Simulation summary

Within DFT-r2SCAN, Zn4PtO5 (P42/mmc, #131) is found to have a density of 7.40 g/cm³, an energy above competing phases of 45 meV/atom, a cohesive energy of 3.95 eV/atom and a states at Fermi level of 0.07 per eV per atom. Within r²SCAN+rVV10, Be3P2 (R32) is found to have a density of 2.36 g/cm³, a cohesive energy of 3.95 eV/atom and a states at Fermi level of 0.017 per eV per atom. Experiment gives Be3P2 (α, Ia-3) a density of 2.25 g/cm³. Within DFT-r2SCAN, Ta9MnFe10Sb10 (Pmm2) is found to have a density of 11.07 g/cm³, an energy above competing phases of 55 meV/atom, a cohesive energy of 5.03 eV/atom and a states at Fermi level of 0.09 per eV per atom. Within r²SCAN+rVV10, NiNb8PTe8 (P422) is found to have a density of 5.84 g/cm³, an energy above competing phases of 20 meV/atom, a cohesive energy of 5.21 eV/atom and a states at Fermi level of 0.52 per eV per atom. Within r²SCAN+rVV10, Zr2Nb4In (P4/nmm, #129) is found to have a density of 7.99 g/cm³, an energy above competing phases of 39 meV/atom, a cohesive energy of 6.07 eV/atom and a states at Fermi level of 1.06 per eV per atom. Within DFT-r2SCAN, Ti3CN2 (C2/c, #15) is found to have a density of 5.25 g/cm³, an energy above competing phases of -3 meV/atom, a cohesive energy of 6.86 eV/atom and a states at Fermi level of 0.32 per eV per atom. Within DFT-r2SCAN, MnFeB4 (Pmc21) is found to have a density of 5.88 g/cm³, an energy above competing phases of 152 meV/atom, a cohesive energy of 5.57 eV/atom and a states at Fermi level of 0.39 per eV per atom. Sc2PdB3C3Bi (P-6, #174) was studied in DFT-r2SCAN, where its density equals 5.63 g/cm³, its energy above competing phases equals 118 meV/atom and its cohesive energy equals 6.04 eV/atom.